DFT results

Formula & Space group & System & Theory & Remark & Energy relative to the Cm order with 42% unlike pairs [meV/atom] \\
\hline
monoclinic Nb$_3$AsP$_2$ & #8 & Cm order with 25% unlike pairs & LAK & doubtful: it includes the strain energy of another functional's geometry & -4.424 \\
In3GaN4 & Cc & - & DFT-HSE06 & doubtful: it includes the strain energy of another functional's geometry & -7.353 \\